WS$_2$, W PKA, 2H, 6-fold S-coordinated PKA, 150 atoms, T = 0 K, r2SCAN+rVV10 lattice constants, PKA direction [-1 0.52 0.48 0.11] at 36° to a bond, impact parameter 0.9 Å on the W atom 3.0 Å ahead, one run, E$_{PKA}$ = 35.7 eV by HSE06 on r2SCAN geometries (remark: not checked against measurements; run without spin, though a magnetic state lies lower) → stored defect energy after relaxation 9.10 eV
baddeleyite-type HfO$_2$, substitutional Si on the Hf site neighboring an O vacancy, O sublattice position coordinated by 3 Hf atoms, mean separation 2.08 Å, total spin magnetization 0 μB (charge state 0), 1 μB (charge state -1) by r2SCAN meta-GGA (remark: from an extrapolated curve; such values missed their lab check) → reorganisation energy λ for q = -1, starting at the q = 0 equilibrium geometry 1.40 eV
homogeneous gas-phase protolytic reaction between MoOCl$_3$I and HI producing MoOCl$_2$I$_2$ and HCl by CCSD(T)//ωB97X-D3(BJ) (remark: the same calculation in ωB97M-V missed its lab check on activation energies; its basis overbinds saddles with such heavy atoms, so the barrier is probably too low) → enthalpy of the singlet transition state relative to the separated reactants at 298 K 35.1 kJ/mol
amorphous In-Zn oxide (In:Zn = 5:1), O atom (bonded to 2 In and 2 Zn; 2.26 Å from the defect) at interstitial H (charge -1; as a hydroxyl; nearest metals Zn at 2.5 Å, Zn at 2.7 Å, In at 2.8 Å, In at 2.8 Å and In at 2.9 Å) by r2SCAN meta-GGA (remark: such values missed their lab check; a learned potential made the glass; it may ionize in a larger cell; metals trap two of the electrons, and in HSE06 such forms are almost never as stable as charge +1) → ¹⁷O quadrupolar coupling constant C_Q 4.13 MHz, quadrupolar asymmetry parameter η$_Q$ 0.04
a-Ga$_2$O$_3$, Ga atom (bonded to 4 O; 3.86 Å from the defect) at interstitial H (charge -1; as H on metal; nearest metals Ga at 1.5 Å, Ga at 2.6 Å, Ga at 3.4 Å, Ga at 3.4 Å and Ga at 3.5 Å) by LAK on r2SCAN geometries (remark: such values missed their lab check; a learned potential made the glass; usually not the lowest form at this charge) → C_Q (e²qQ/h) of ⁷¹Ga 25.9 MHz
In-Ga-Zn oxide (amorphous, 2:3:1 metal atomic ratio), O atom (bonded to 1 In, 1 Ga and 2 Zn at 1.85 to 2.30 Å), quenched sample no. 5, free of defects by r2SCAN with semicore states (remark: such values missed their lab check; a learned potential made the glass) → ¹⁷O quadrupolar coupling constant C_Q 3.21 MHz
elementary step Si$_2$H$_6$* → SiH$_3$SiH$_2$* + H* on the Ni/Si-terminated NiSi(111) surface precovered by 1.3 iPr-amd nm⁻², 1.54 nm² cell, iPr-amd: N,N'-diisopropylacetamidinate by harmonic transition-state theory on r2SCAN+rVV10//rev-vdW-DF2 (remark: the same calculation in rev-vdW-DF2 missed its lab check on clean surfaces' barriers; the layer rearranges into a higher form than its reference, and a lower one may exist; the barrier may be far too high, as the top wasn't joined to the reactant; any barrier to entering the layer is left out; no saddle, as the path falls straight to the products) → log10(reaction probability per collision from the gas) at 300 °C, site blocking by the layer ignored 0.0
(Mg, Zr) co-doped layered hexagonal AlN with 8.33% Mg and 8.33% Zr on the cation sites, layers held flat, lattice-matched in plane to wurtzite (0001), biaxially strained by +2%, one SQS supercell (Al$_{40}$Mg$_4$Zr$_4$N$_{48}$) by HSE06 on r2SCAN+rVV10 geometries (remark: this method missed its lab check) → calculated band gap (counting any defect levels) 2.77 eV